Calculated properties

Within r2SCAN+rVV10, C30H22N2 [P-1] is found to have a C–H nearest-neighbor distance of 1.08 Å, a C–N nearest-neighbor distance of 1.38 Å and a C–C nearest-neighbor distance of 1.39 Å.

orthorhombic Ba2H2O [Ibam, No. 72] was studied in r2SCAN+rVV10, where its Ba–O nearest-neighbor distance equals 2.51 Å and its Ba–H nearest-neighbor distance equals 2.78 Å.

Within r2SCAN+U, tetragonal Co2O8PaU [I-4m2, No. 119] is found to have a Co–O nearest-neighbor distance of 1.84 Å, a U–O nearest-neighbor distance of 2.06 Å and a Pa–O nearest-neighbor distance of 2.15 Å.

orthorhombic C4N6Pb [Pnma, No. 62] was studied in DFT-r2SCAN, where its C–N nearest-neighbor distance equals 1.17 Å and its Pb–N nearest-neighbor distance equals 2.65 Å.

ZrPdCu2 [Pmmn] was studied in DFT-r2SCAN, where its Pd–Cu nearest-neighbor distance equals 2.63 Å and its Zr–Pd nearest-neighbor distance equals 2.72 Å.

monoclinic B5Na3O10Zn [P21/c, No. 14] was studied in DFT-r2SCAN, where its B–O nearest-neighbor distance equals 1.33 Å, its Zn–O nearest-neighbor distance equals 1.93 Å and its Na–O nearest-neighbor distance equals 2.27 Å.

Ti2FeCo3 [P-3m1] was studied in DFT-r2SCAN, where its Ti–Co nearest-neighbor distance equals 2.50 Å and its Fe–Co nearest-neighbor distance equals 2.54 Å.

Ca2Si8PoO20 [I422] was studied in DFT-r2SCAN, where its Si–O nearest-neighbor distance equals 1.59 Å, its Ca–O nearest-neighbor distance equals 2.32 Å and its Po–O nearest-neighbor distance equals 2.32 Å.

orthorhombic RhScSn2 [Cmcm, No. 63] was studied in DFT-r2SCAN, where its Rh–Sn nearest-neighbor distance equals 2.71 Å and its Sc–Rh nearest-neighbor distance equals 2.81 Å.

Within DFT-r2SCAN, monoclinic AlGa2Y2 [C2/m, No. 12] is found to have a Ga–Al nearest-neighbor distance of 2.58 Å, a Ga–Ga nearest-neighbor distance of 2.61 Å and an Y–Ga nearest-neighbor distance of 3.01 Å.

Within DFT-r2SCAN, SrAu4Ge3 [P4/mmm] is found to have a Ge–Ge nearest-neighbor distance of 2.53 Å, an Au–Ge nearest-neighbor distance of 2.59 Å and a Sr–Au nearest-neighbor distance of 3.38 Å.

Within DFT-r2SCAN, Sc3Ru3Ge2As [P-62m] is found to have a Ru–As nearest-neighbor distance of 2.46 Å, a Ru–Ge nearest-neighbor distance of 2.64 Å and a Sc–Ge nearest-neighbor distance of 2.75 Å.

orthorhombic Br2ClCsCu2 [Cmcm, No. 63] was studied in r2SCAN+rVV10, where its Cu–Cl nearest-neighbor distance equals 2.40 Å, its Cu–Br nearest-neighbor distance equals 2.43 Å and its Cs–Br nearest-neighbor distance equals 3.58 Å.

monoclinic FeIr6Rh3 [P21/m, No. 11] was studied in DFT-r2SCAN, where its Fe–Ir nearest-neighbor distance equals 2.64 Å, its Ir–Ir nearest-neighbor distance equals 2.67 Å and its Rh–Ir nearest-neighbor distance equals 2.67 Å.

monoclinic K3Na2O6Os [C2/m, No. 12] was studied in DFT-r2SCAN, where its Os–O nearest-neighbor distance equals 1.87 Å, its Na–O nearest-neighbor distance equals 2.39 Å and its K–O nearest-neighbor distance equals 2.57 Å.

monoclinic Na3Np4O12 [C2/c, No. 15] was studied in DFT-r2SCAN, where its Np–O nearest-neighbor distance equals 1.94 Å and its Na–O nearest-neighbor distance equals 2.35 Å.

Fe3Ge2 [P-6m2] was studied in DFT-r2SCAN, where its Fe–Ge nearest-neighbor distance equals 2.31 Å and its Fe–Fe nearest-neighbor distance equals 2.41 Å.

orthorhombic Cu3O4Ra [Cmmm, No. 65] was studied in r2SCAN+U, where its Cu–O nearest-neighbor distance equals 1.92 Å and its Ra–O nearest-neighbor distance equals 2.89 Å.

Pt6InGa [P4/mmm] was studied in DFT-r2SCAN, where its Pt–Ga nearest-neighbor distance equals 2.75 Å, its Pt–Pt nearest-neighbor distance equals 2.75 Å and its Pt–In nearest-neighbor distance equals 2.80 Å.

Within DFT-r2SCAN, orthorhombic CSiTi3 [Pnma, No. 62] is found to have a Ti–C nearest-neighbor distance of 2.08 Å and a Ti–Si nearest-neighbor distance of 2.61 Å.

Within DFT-r2SCAN, Dy6SbO12 [R-3] is found to have a Sb–O nearest-neighbor distance of 2.00 Å and a Dy–O nearest-neighbor distance of 2.21 Å.

Within DFT-r2SCAN, orthorhombic GaSnY2 [Amm2, No. 38] is found to have a Ga–Sn nearest-neighbor distance of 2.78 Å and an Y–Ga nearest-neighbor distance of 3.01 Å.

rhombohedral Ag5Ba2Mg12 [R-3m, No. 166] was studied in DFT-r2SCAN, where its Mg–Ag nearest-neighbor distance equals 2.83 Å, its Ag–Ag nearest-neighbor distance equals 2.87 Å and its Ba–Mg nearest-neighbor distance equals 3.66 Å.

Within DFT-r2SCAN, tetragonal Co3CrIr12 [P4/mmm, No. 123] is found to have a Co–Ir nearest-neighbor distance of 2.64 Å, a Cr–Ir nearest-neighbor distance of 2.68 Å and an Ir–Ir nearest-neighbor distance of 2.68 Å.